DFT results

According to ωB97M-V/SMD//B3LYP-D4, the second transition state in the aqueous oxidation of the Si-Si bond of SiF-Si at a corner of a ten-atom cage cut from silicon and capped with H, as on a (111) face (a cluster model of silicon) by peracetic acid (3 further explicit waters, etchant at 1 mol/L, multistep oxidation; at this point: Si-O forms, Si-Si breaks, O-O breaks and H transfer) has a Wiberg bond order (WBO) of the silicon–silicon bond to the leaving group of 0.76, an IAO net charge q(Si) of the central atom of 0.84 e and an IAO-derived partial atomic charge on the Si being displaced of 0.18 e.